1. Sr2NiAgSn4 [Amm2, #38]: r²SCAN rigidity modulus 28.0 GPa, Young's modulus of elasticity 71.9 GPa, Poisson coefficient 0.29, density 6.50 g cm⁻³, K 54.7 GPa, universal anisotropy index A^U 0.24